Calculations on an O vacancy with added F near the interface of amorphous SiO2 on amorphous InGaZnO4 (1.3 Å into the amorphous InGaZnO4 from interface 1) with r²SCAN (remark: one site in one model; not checked against measurements) yield an E_bind of F (isolated-atom reference, positive = stable against loss of the atom), same charge +1 with and without the atom of 6.10 eV.